Simulation summary

With GAM, we obtain for a neutral O vacancy defect (Vac_O) (next to 2 Zn) in orthorhombic ZnCdO₂ (space group Cmmm) (32-atom cell, μ_i = μ_i(pure element)) (remark: doubtful: it includes the strain energy of another functional's geometry) a formation energy of 2.64 eV.
Calculations on a neutral Te vacancy defect (Vac_Te) (site 6 of 6) in triclinic InBiSb₂Te₆ (space group P1) (30-atom cell, μ_i = μ_i(pure element)) with TM (remark: doubtful: it includes the strain energy of another functional's geometry) yield a formation energy of 1.78 eV.
Calculations on a neutral Se vacancy defect (Vac_Se) (site 3 of 4) in trigonal Sn₂Hf₃S₂Se₈ (space group P-3m1) (45-atom cell, μ_i = μ_i(pure element)) with r2SCAN+D3(BJ)-ATM (remark: doubtful: it includes the strain energy of another functional's geometry) yield a formation energy of 4.00 eV.
With r2SCAN, we obtain for neutral B in an interstitial position (Bᵢ) in monoclinic SnGaAg₄ (space group C2/m) (24-atom cell, μ_i = μ_i(pure element)) a formation energy of 1.90 eV.
Calculations on a neutral Ta vacancy defect (Vac_Ta) (next to 13 Ta and 1 Ti) in tetragonal Ta₅Ti₂ (space group I4/mmm) (35-atom cell, Ta-rich growth conditions) with vdW-DF2 (remark: doubtful: it includes the strain energy of another functional's geometry) yield a formation energy of 1.59 eV.
With PBEsol, we obtain for a neutral C vacancy defect (Vac_C) in tetragonal InNi₂FeC (space group P4/mmm) (30-atom cell, μ_i = μ_i(pure element)) (remark: not the ground state; doubtful) a formation energy of 0.20 eV.
Calculations on a neutral Si-on-Cu antisite in ZrTiCu2Si4 (space group P4mm) (32-atom cell, from the pure elements) with r2SCAN+SOC (remark: doubtful: it includes the strain energy of another functional's geometry) yield a formation energy of 0.06 eV.
With PBEsol, we obtain for a neutral Mg vacancy defect (Vac_Mg) (next to 1 As and 3 P) in trigonal Mg₂CaPAs (space group P3m1) (30-atom cell, μ_i = μ_i(pure element)) a formation energy of 3.41 eV.